Simulation summary

Formula	Space group	System	Method	Remark	Energy relative to the P63/mmc order [meV/atom]
YTaN₂	P3m1	P3m1 order with 25% unlike pairs	MACE-MPA-0 (machine-learned potential)	-	162.4
VMoP₂	P-3m1	-	MS2	doubtful: it includes the strain energy of another functional's geometry	32.94
LiVTe₂	P-6m2	-	DFT (LDA)	doubtful: it includes the strain energy of another functional's geometry	118.2
Fe₃Cu	Cmcm	-	DFT-PBEsol	doubtful	-3.509